First-principles data

MgZn3S3Te [P3m1] by PET-MAD-S 1.6+D3(BJ) (machine-learned potential) -> VRH shear modulus G 27.26 GPa, Young's modulus (Voigt–Reuss–Hill average) 71.59 GPa, C<sub>11</sub> 102.5 GPa, C<sub>12</sub> 47.82 GPa, C<sub>13</sub> 39.28 GPa, C<sub>33</sub> 116.6 GPa
HgPbSe [No. 129] by PET-OMat-S (machine-learned potential) -> VRH shear modulus G 11.20 GPa, Young's modulus (Voigt–Reuss–Hill average) 27.61 GPa, Poisson's ratio ν<sub>H</sub> in the Hill approximation 0.233, longitudinal acoustic velocity (polycrystalline average) 1.927 km s⁻¹, aggregate shear-wave velocity V<sub>S</sub> 1.137 km s⁻¹, elastic-constant Debye temperature T<sub>D</sub> 119.2 K
PbSi<sub>4</sub> [No. 44], keeping the SnSi<sub>4</sub> lattice by PET-OMAD-S (machine-learned potential) -> VRH shear modulus G 34.79 GPa, Young's modulus (Voigt–Reuss–Hill average) 90.98 GPa, Poisson's ratio ν<sub>H</sub> in the Hill approximation 0.307, longitudinal acoustic velocity (polycrystalline average) 5.148 km s⁻¹, aggregate shear-wave velocity V<sub>S</sub> 2.715 km s⁻¹, elastic-constant Debye temperature T<sub>D</sub> 320.2 K
Ba<sub>2</sub>ZrPbO<sub>6</sub> [No. 12] by SevenNet-0 (machine-learned potential) -> VRH shear modulus G 53.30 GPa, Young's modulus (Voigt–Reuss–Hill average) 139.8 GPa, highest Gamma-point phonon wavenumber of the calculated cell 687.5 cm-1, Poisson's ratio ν<sub>H</sub> in the Hill approximation 0.312, longitudinal acoustic velocity (polycrystalline average) 5.272 km s⁻¹, aggregate shear-wave velocity V<sub>S</sub> 2.758 km s⁻¹
Mn<sub>3</sub>Ni<sub>2</sub> [No. 123] by SevenNet-0 (machine-learned potential) -> VRH shear modulus G 44.60 GPa, Young's modulus (Voigt–Reuss–Hill average) 122.9 GPa, C<sub>11</sub> 184.8 GPa, C<sub>12</sub> 142.2 GPa, C<sub>13</sub> 168.8 GPa, C<sub>33</sub> 230.8 GPa
MnNi<sub>5</sub>Al [No. 123] by SevenNet-l3i5 (machine-learned potential) (remark: not the ground state) -> VRH shear modulus G 58.82 GPa, Young's modulus (Voigt–Reuss–Hill average) 156.1 GPa, highest Gamma-point phonon wavenumber of the calculated cell 405.1 cm-1, Poisson's ratio ν<sub>H</sub> in the Hill approximation 0.327, longitudinal acoustic velocity (polycrystalline average) 5.540 km s⁻¹, aggregate shear-wave velocity V<sub>S</sub> 2.812 km s⁻¹
CsNiF3 [Pm-3m] by SevenNet-0 (machine-learned potential) -> VRH shear modulus G 32.54 GPa, Young's modulus (Voigt–Reuss–Hill average) 85.50 GPa, highest Gamma-point phonon wavenumber of the calculated cell 369.6 cm-1, Poisson's ratio ν<sub>H</sub> in the Hill approximation 0.314, longitudinal acoustic velocity (polycrystalline average) 4.708 km s⁻¹, aggregate shear-wave velocity V<sub>S</sub> 2.454 km s⁻¹
TaFe4Zn [F-43m] by HSE06 (remark: doubtful) -> VRH shear modulus G 39.58 GPa, Young's modulus (Voigt–Reuss–Hill average) 107.5 GPa, C<sub>11</sub> 139.2 GPa, C<sub>12</sub> 120.1 GPa, C<sub>44</sub> 91.18 GPa, Poisson's ratio ν<sub>H</sub> in the Hill approximation 0.358
Mg<sub>2</sub>Ge<sub>2</sub>Sb<sub>3</sub>P [No. 5] by MACE-MPA-0 (machine-learned potential) -> VRH shear modulus G 13.08 GPa, Young's modulus (Voigt–Reuss–Hill average) 35.80 GPa, Poisson's ratio ν<sub>H</sub> in the Hill approximation 0.368, longitudinal acoustic velocity (polycrystalline average) 3.855 km s⁻¹, aggregate shear-wave velocity V<sub>S</sub> 1.761 km s⁻¹, elastic-constant Debye temperature T<sub>D</sub> 192.2 K
SrCrMoO6 [Cm] by MACE-MPA-0 (machine-learned potential) -> VRH shear modulus G 14.24 GPa, Young's modulus (Voigt–Reuss–Hill average) 37.37 GPa, Poisson's ratio ν<sub>H</sub> in the Hill approximation 0.312, longitudinal acoustic velocity (polycrystalline average) 3.873 km s⁻¹, aggregate shear-wave velocity V<sub>S</sub> 2.024 km s⁻¹, elastic-constant Debye temperature T<sub>D</sub> 259.1 K
BaMgAg2P2O8 [P-3] by r2SCAN -> VRH shear modulus G 45.90 GPa, Young's modulus (Voigt–Reuss–Hill average) 119.5 GPa, C<sub>11</sub> 190.7 GPa, C<sub>12</sub> 90.08 GPa, C<sub>13</sub> 61.36 GPa
Cd4SSe2Te [P-4m2] by Stillinger-Weber (force field) -> VRH shear modulus G 28.46 GPa, Young's modulus (Voigt–Reuss–Hill average) 72.02 GPa, C<sub>11</sub> 87.60 GPa, C<sub>12</sub> 26.91 GPa, C<sub>13</sub> 36.81 GPa, C<sub>33</sub> 84.23 GPa
Ti<sub>3</sub>VC<sub>4</sub> [No. 65] by GFN1-xTB (tight binding) -> VRH shear modulus G 130.5 GPa, Young's modulus (Voigt–Reuss–Hill average) 335.8 GPa, Poisson's ratio ν<sub>H</sub> in the Hill approximation 0.286, longitudinal acoustic velocity (polycrystalline average) 8.990 km s⁻¹, aggregate shear-wave velocity V<sub>S</sub> 4.921 km s⁻¹, elastic-constant Debye temperature T<sub>D</sub> 775.7 K
FeNi<sub>2</sub>Co<sub>2</sub>Pt<sub>4</sub> [No. 8] by PET-OMat-S (machine-learned potential) -> VRH shear modulus G 90.07 GPa, Young's modulus (Voigt–Reuss–Hill average) 207.1 GPa, Poisson's ratio ν<sub>H</sub> in the Hill approximation 0.150, longitudinal acoustic velocity (polycrystalline average) 3.823 km s⁻¹, aggregate shear-wave velocity V<sub>S</sub> 2.454 km s⁻¹, elastic-constant Debye temperature T<sub>D</sub> 339.4 K
ScSbGa<sub>2</sub>O<sub>6</sub> [No. 146] by MACE-MPA-0 (machine-learned potential) -> VRH shear modulus G 30.09 GPa, Young's modulus (Voigt–Reuss–Hill average) 82.77 GPa, C<sub>11</sub> 211.4 GPa, C<sub>12</sub> 128.1 GPa, C<sub>13</sub> 52.54 GPa, C<sub>33</sub> 149.8 GPa
SrPd<sub>3</sub>Cu<sub>2</sub> [No. 191] by PET-OMat-S (machine-learned potential) -> VRH shear modulus G 43.84 GPa, Young's modulus (Voigt–Reuss–Hill average) 114.0 GPa, C<sub>11</sub> 142.8 GPa, C<sub>12</sub> 61.71 GPa, C<sub>13</sub> 68.01 GPa, C<sub>33</sub> 183.5 GPa